We ran hybrid DFT (HSE06) on Mn substituting for Sb (Mn_Sb) in rhombohedral Sb₂Te₃ in R-3m (remark: this charge state isn't settled) and found that its r_min(Mn–Te), charge state q = -1 is 2.91 Å and its Mn off-site displacement, q = -1 is 0.12 Å.